DFT results

compound & space group & theory & average interband ε₂ between 800 and 2500 nm \\
\hline
ThBeSn & No. 194 & r2SCAN & 32 \\
ScHf3 & No. 194 & r2SCAN & 32 \\
Hf5Sn3Se & No. 193 & r2SCAN & 36 \\
Zr5Zn4In & No. 123 & r2SCAN & 33 \\
ZrAl3-type Pd3In & - & r2SCAN & 57 \\
Ta2CAs & No. 160 & r2SCAN & 21 \\
NiIr2 & Immm & r2SCAN & 94 \\
Hf3Ti4TaN8 & No. 166 & r2SCAN & 14 \\
Hf4GaSnN2 & P-6m2 & r2SCAN & 30 \\
NbCuGe & No. 62 & r2SCAN & 39 \\
Nb2WFe & P4/mmm & r2SCAN & 39 \\
NbPtSi & No. 189 & r2SCAN & 32 \\
Ti4AlC3 & No. 194 & r2SCAN & 26 \\
Pd8Cu2Sb & No. 12 & r2SCAN & 49 \\
Ba5InI4 & No. 87 & r2SCAN+rVV10 & 13 \\
MnPd3 & No. 139 & r2SCAN & 40 \\
Fr2KZnF6 & No. 225 & r2SCAN & 0.60 \\
TiTaNi6 & No. 187 & r2SCAN & 31 \\
ThRu3Si2 & P6/mmm & r2SCAN & 32 \\
Zr4Ni3Pd & Pmm2 & r2SCAN & 44 \\
GdNiSi2 & No. 63 & r2SCAN & 21 \\
La2MgAu4Si3 & No. 115 & r2SCAN & 27 \\
Ni2PtSi2 & No. 127 & r2SCAN & 28 \\
SrRh2Ga3 & No. 191 & r2SCAN & 28 \\
Pd5CuAu6 & No. 65 & r2SCAN & 34 \\
CoIr5Ga4 & No. 123 & r2SCAN & 28 \\
NiCu3 & No. 65 & r2SCAN & 31 \\
HoS & Fm-3m & r2SCAN & 1.9 \\
Ti4CO & No. 109 & r2SCAN & 28 \\
BaMgZn2Al2 & P-3m1 & r2SCAN & 23 \\
Nb2PtAu2 & No. 71 & r2SCAN & 43 \\
Y2RuCuC & P4/mmm & r2SCAN & 22 \\